Relaxed structures from a DFT study of the reaction WF6 → WF5* + F* (dissociative adsorption) on bare Au(111)

They can include metastable forms and reference structures, such as a clean host or a free molecule. Learned potentials proposed many of the starting structures, and made any amorphous part.

A slab (Au64F6W), relaxed in r2SCAN+rVV10 with the first 32 atoms held:
71
Lattice="11.5975 0 0 -5.7987 10.0437 0 0 0 27.5" pbc="T T F"
Au 0 1.674 6
Au 2.899 1.674 6
Au 5.799 1.674 6
Au 8.698 1.674 6
Au -1.45 4.185 6
Au 1.45 4.185 6
Au 4.349 4.185 6
Au 7.248 4.185 6
Au -2.899 6.696 6
Au 0 6.696 6
Au 2.899 6.696 6
Au 5.799 6.696 6
Au -4.349 9.207 6
Au -1.45 9.207 6
Au 1.45 9.207 6
Au 4.349 9.207 6
Au 1.45 0.837 8.367
Au 4.349 0.837 8.367
Au 7.248 0.837 8.367
Au 10.148 0.837 8.367
Au 0 3.348 8.367
Au 2.899 3.348 8.367
Au 5.799 3.348 8.367
Au 8.698 3.348 8.367
Au -1.45 5.859 8.367
Au 1.45 5.859 8.367
Au 4.349 5.859 8.367
Au 7.248 5.859 8.367
Au -2.899 8.37 8.367
Au 0 8.37 8.367
Au 2.899 8.37 8.367
Au 5.799 8.37 8.367
Au 2.893 0 10.718
Au 5.79 0.001 10.718
Au 8.689 -0.001 10.716
Au 11.591 0.001 10.716
Au 1.445 2.51 10.714
Au 4.344 2.51 10.717
Au 7.237 2.512 10.717
Au 10.134 2.512 10.714
Au -0.009 5.023 10.715
Au 2.897 5.027 10.714
Au 5.792 5.024 10.717
Au 8.687 5.027 10.717
Au -1.458 7.535 10.717
Au 1.441 7.535 10.716
Au 4.345 7.536 10.716
Au 7.242 7.535 10.716
Au -0.011 1.673 13.088
Au 2.894 1.672 13.107
Au 5.788 1.673 13.116
Au 8.685 1.67 13.109
Au -1.465 4.184 13.095
Au 1.442 4.19 13.083
Au 4.344 4.186 13.106
Au 7.238 4.182 13.111
Au -2.91 6.696 13.112
Au -0.01 6.7 13.107
Au 2.893 6.7 13.104
Au 5.793 6.698 13.11
Au -4.357 9.205 13.111
Au -1.46 9.205 13.115
Au 1.436 9.209 13.112
Au 4.338 9.207 13.107
F 1.634 3.863 16.026
F 0.154 1.721 16.052
F -0.964 4.075 16.058
W 0.287 3.224 17.125
F 1.54 2.372 18.169
F -1.066 2.585 18.195
F 0.417 4.734 18.169

A slab (Au64F6W), relaxed in r2SCAN+rVV10 with the first 32 atoms held:
71
Lattice="11.5975 0 0 -5.7987 10.0437 0 0 0 27.5" pbc="T T F"
Au 0 1.674 6
Au 2.899 1.674 6
Au 5.799 1.674 6
Au 8.698 1.674 6
Au -1.45 4.185 6
Au 1.45 4.185 6
Au 4.349 4.185 6
Au 7.248 4.185 6
Au -2.899 6.696 6
Au 0 6.696 6
Au 2.899 6.696 6
Au 5.799 6.696 6
Au -4.349 9.207 6
Au -1.45 9.207 6
Au 1.45 9.207 6
Au 4.349 9.207 6
Au 1.45 0.837 8.367
Au 4.349 0.837 8.367
Au 7.248 0.837 8.367
Au 10.148 0.837 8.367
Au 0 3.348 8.367
Au 2.899 3.348 8.367
Au 5.799 3.348 8.367
Au 8.698 3.348 8.367
Au -1.45 5.859 8.367
Au 1.45 5.859 8.367
Au 4.349 5.859 8.367
Au 7.248 5.859 8.367
Au -2.899 8.37 8.367
Au 0 8.37 8.367
Au 2.899 8.37 8.367
Au 5.799 8.37 8.367
Au 2.89 0.007 10.719
Au 5.789 0.005 10.718
Au 8.689 0.002 10.717
Au 11.589 0.005 10.718
Au 1.441 2.516 10.719
Au 4.338 2.517 10.718
Au 7.238 2.513 10.715
Au 10.141 2.514 10.716
Au -0.004 5.03 10.716
Au 2.891 5.028 10.718
Au 5.784 5.03 10.713
Au 8.689 5.03 10.713
Au -1.457 7.541 10.716
Au 1.442 7.539 10.718
Au 4.338 7.54 10.718
Au 7.237 7.541 10.718
Au -0.011 1.682 13.114
Au 2.885 1.682 13.113
Au 5.782 1.68 13.107
Au 8.689 1.677 13.098
Au -1.461 4.194 13.085
Au 1.441 4.193 13.11
Au 4.336 4.193 13.114
Au 7.226 4.196 13.081
Au -2.91 6.712 13.098
Au -0.011 6.706 13.11
Au 2.886 6.704 13.113
Au 5.782 6.707 13.11
Au -4.363 9.217 13.112
Au -1.462 9.217 13.111
Au 1.437 9.216 13.111
Au 4.337 9.215 13.114
F 7.852 2.893 15.98
F 7.981 5.493 16.003
F -1.431 4.083 16.066
W 8.63 4.148 17.097
F 7.086 4.215 18.097
F 9.282 2.796 18.161
F -2.187 5.406 18.189

A slab (Au64F6W), relaxed in r2SCAN+rVV10 with the first 32 atoms held:
71
Lattice="11.5975 0 0 -5.7987 10.0437 0 0 0 27.5" pbc="T T F"
Au 0 1.674 6
Au 2.899 1.674 6
Au 5.799 1.674 6
Au 8.698 1.674 6
Au -1.45 4.185 6
Au 1.45 4.185 6
Au 4.349 4.185 6
Au 7.248 4.185 6
Au -2.899 6.696 6
Au 0 6.696 6
Au 2.899 6.696 6
Au 5.799 6.696 6
Au -4.349 9.207 6
Au -1.45 9.207 6
Au 1.45 9.207 6
Au 4.349 9.207 6
Au 1.45 0.837 8.367
Au 4.349 0.837 8.367
Au 7.248 0.837 8.367
Au 10.148 0.837 8.367
Au 0 3.348 8.367
Au 2.899 3.348 8.367
Au 5.799 3.348 8.367
Au 8.698 3.348 8.367
Au -1.45 5.859 8.367
Au 1.45 5.859 8.367
Au 4.349 5.859 8.367
Au 7.248 5.859 8.367
Au -2.899 8.37 8.367
Au 0 8.37 8.367
Au 2.899 8.37 8.367
Au 5.799 8.37 8.367
Au 2.89 0.005 10.718
Au 5.79 0.004 10.716
Au 8.689 0.002 10.717
Au 11.588 0.005 10.717
Au 1.441 2.516 10.718
Au 4.339 2.515 10.717
Au 7.238 2.512 10.715
Au 10.139 2.512 10.715
Au -0.005 5.027 10.715
Au 2.891 5.028 10.716
Au 5.786 5.028 10.716
Au 8.689 5.027 10.713
Au -1.456 7.54 10.716
Au 1.443 7.538 10.717
Au 4.339 7.539 10.717
Au 7.237 7.541 10.716
Au -0.011 1.679 13.109
Au 2.887 1.681 13.11
Au 5.785 1.678 13.108
Au 8.686 1.677 13.107
Au -1.458 4.189 13.086
Au 1.44 4.191 13.109
Au 4.334 4.192 13.108
Au 7.232 4.188 13.087
Au -2.912 6.707 13.088
Au -0.01 6.703 13.107
Au 2.888 6.703 13.111
Au 5.784 6.704 13.108
Au -4.363 9.216 13.109
Au -1.461 9.215 13.108
Au 1.437 9.213 13.111
Au 4.337 9.214 13.111
F -1.617 4.234 16.041
F 7.374 4.29 16.045
F -2.872 6.518 16.052
W 8.695 5.009 17.126
F 8.665 3.496 18.172
F -1.578 5.732 18.18
F 7.407 5.787 18.185

A slab (Au64F6W), relaxed in r2SCAN+rVV10 with the first 32 atoms held:
71
Lattice="11.5975 0 0 -5.7987 10.0437 0 0 0 27.5" pbc="T T F"
Au 0 1.674 6
Au 2.899 1.674 6
Au 5.799 1.674 6
Au 8.698 1.674 6
Au -1.45 4.185 6
Au 1.45 4.185 6
Au 4.349 4.185 6
Au 7.248 4.185 6
Au -2.899 6.696 6
Au 0 6.696 6
Au 2.899 6.696 6
Au 5.799 6.696 6
Au -4.349 9.207 6
Au -1.45 9.207 6
Au 1.45 9.207 6
Au 4.349 9.207 6
Au 1.45 0.837 8.367
Au 4.349 0.837 8.367
Au 7.248 0.837 8.367
Au 10.148 0.837 8.367
Au 0 3.348 8.367
Au 2.899 3.348 8.367
Au 5.799 3.348 8.367
Au 8.698 3.348 8.367
Au -1.45 5.859 8.367
Au 1.45 5.859 8.367
Au 4.349 5.859 8.367
Au 7.248 5.859 8.367
Au -2.899 8.37 8.367
Au 0 8.37 8.367
Au 2.899 8.37 8.367
Au 5.799 8.37 8.367
Au 0.002 0.012 10.747
Au 2.88 0.008 10.749
Au 5.794 0.002 10.708
Au 8.691 0.006 10.706
Au 1.436 2.502 10.746
Au 4.343 2.512 10.713
Au 7.244 2.52 10.706
Au 10.129 2.536 10.726
Au -2.894 5.014 10.73
Au -0.029 5.016 10.73
Au 2.897 5.027 10.703
Au 5.805 5.022 10.706
Au -1.458 7.525 10.711
Au 1.443 7.53 10.713
Au 4.348 7.532 10.706
Au 7.248 7.527 10.714
Au 1.471 4.223 13.048
Au 5.835 1.666 13.121
Au 8.613 1.651 13.114
Au -0.193 1.774 13.051
Au 3.063 1.769 13.08
Au 4.365 4.238 13.118
Au 7.218 4.182 13.108
Au -2.887 6.664 13.119
Au 0.018 6.721 13.108
Au 2.889 6.711 13.118
Au 5.757 6.657 13.12
Au -4.359 9.018 13.077
Au -1.436 9.198 13.075
Au 1.438 9.193 13.122
Au 4.312 9.191 13.069
Au -1.484 4.247 13.314
F 1.4 0.882 14.465
F 0.41 4.044 15.918
W -1.429 4.242 15.945
F 9.947 2.407 15.956
F 8.332 4.457 16.022
F -1.221 6.078 16.001
F -1.37 4.196 17.803

A slab (Au64F6W), relaxed in r2SCAN+rVV10 with the first 32 atoms held:
71
Lattice="11.5975 0 0 -5.7987 10.0437 0 0 0 27.5" pbc="T T F"
Au 0 1.674 6
Au 2.899 1.674 6
Au 5.799 1.674 6
Au 8.698 1.674 6
Au -1.45 4.185 6
Au 1.45 4.185 6
Au 4.349 4.185 6
Au 7.248 4.185 6
Au -2.899 6.696 6
Au 0 6.696 6
Au 2.899 6.696 6
Au 5.799 6.696 6
Au -4.349 9.207 6
Au -1.45 9.207 6
Au 1.45 9.207 6
Au 4.349 9.207 6
Au 1.45 0.837 8.367
Au 4.349 0.837 8.367
Au 7.248 0.837 8.367
Au 10.148 0.837 8.367
Au 0 3.348 8.367
Au 2.899 3.348 8.367
Au 5.799 3.348 8.367
Au 8.698 3.348 8.367
Au -1.45 5.859 8.367
Au 1.45 5.859 8.367
Au 4.349 5.859 8.367
Au 7.248 5.859 8.367
Au -2.899 8.37 8.367
Au 0 8.37 8.367
Au 2.899 8.37 8.367
Au 5.799 8.37 8.367
Au 2.894 0.008 10.707
Au 5.789 0.008 10.706
Au 8.71 0.018 10.743
Au 11.576 0.015 10.743
Au 1.443 2.518 10.709
Au 4.342 2.524 10.703
Au 7.242 2.52 10.711
Au -2.886 5.014 10.737
Au -0.026 5.012 10.738
Au 2.894 5.028 10.702
Au 5.792 5.029 10.7
Au -1.458 7.533 10.714
Au 1.443 7.528 10.705
Au 4.344 7.54 10.712
Au 7.243 7.527 10.705
Au -1.456 2.527 10.792
Au 2.952 1.675 13.118
Au 5.724 1.677 13.118
Au 0.181 1.758 13.066
Au 8.495 1.771 13.071
Au 1.493 4.238 13.095
Au 4.338 4.195 13.125
Au 7.181 4.245 13.097
Au -2.916 6.737 13.101
Au -0.006 6.739 13.096
Au 2.869 6.666 13.117
Au 5.808 6.666 13.121
Au 4.344 9.03 13.082
Au -4.335 9.2 13.073
Au -1.46 9.213 13.118
Au 1.417 9.204 13.063
Au -1.459 4.254 13.246
F 10.115 0.895 14.472
F 0.019 3.251 15.782
F 8.63 3.325 15.757
W -1.446 4.385 15.933
F -0.192 5.747 15.978
F -2.622 5.81 16.036
F -1.487 3.728 17.658

A slab (Au64F6W), relaxed in r2SCAN+rVV10 with the first 32 atoms held:
71
Lattice="11.5975 0 0 -5.7987 10.0437 0 0 0 27.5" pbc="T T F"
Au 0 1.674 6
Au 2.899 1.674 6
Au 5.799 1.674 6
Au 8.698 1.674 6
Au -1.45 4.185 6
Au 1.45 4.185 6
Au 4.349 4.185 6
Au 7.248 4.185 6
Au -2.899 6.696 6
Au 0 6.696 6
Au 2.899 6.696 6
Au 5.799 6.696 6
Au -4.349 9.207 6
Au -1.45 9.207 6
Au 1.45 9.207 6
Au 4.349 9.207 6
Au 1.45 0.837 8.367
Au 4.349 0.837 8.367
Au 7.248 0.837 8.367
Au 10.148 0.837 8.367
Au 0 3.348 8.367
Au 2.899 3.348 8.367
Au 5.799 3.348 8.367
Au 8.698 3.348 8.367
Au -1.45 5.859 8.367
Au 1.45 5.859 8.367
Au 4.349 5.859 8.367
Au 7.248 5.859 8.367
Au -2.899 8.37 8.367
Au 0 8.37 8.367
Au 2.899 8.37 8.367
Au 5.799 8.37 8.367
Au 2.887 0 10.72
Au 5.789 0.002 10.704
Au 8.697 0.004 10.717
Au -1.46 2.531 10.737
Au 1.436 2.514 10.716
Au 4.347 2.515 10.706
Au 7.24 2.517 10.708
Au -2.89 5.014 10.73
Au -0.026 5.018 10.737
Au 2.892 5.026 10.701
Au 5.799 5.023 10.706
Au -1.455 7.525 10.715
Au 1.436 7.527 10.711
Au 4.346 7.542 10.719
Au 7.243 7.534 10.722
Au 11.587 0.005 10.776
Au 2.916 1.685 13.086
Au 5.776 1.677 13.117
Au 8.641 1.668 13.078
Au -0.006 1.81 13.062
Au 1.483 4.222 13.091
Au 4.344 4.185 13.111
Au 7.204 4.181 13.1
Au -2.903 6.677 13.108
Au 0 6.711 13.104
Au 2.878 6.672 13.109
Au 5.783 6.679 13.091
Au -4.244 9.146 13.093
Au 4.218 9.145 13.093
Au -1.425 9.211 13.114
Au 1.397 9.207 13.111
Au -1.49 4.219 13.303
F -0.013 0.034 14.615
F 9.501 2.385 15.925
F 0.252 3.562 15.933
W -1.507 4.134 15.936
F 8.33 4.698 16.004
F -0.952 5.9 15.991
F -1.439 4.114 17.794
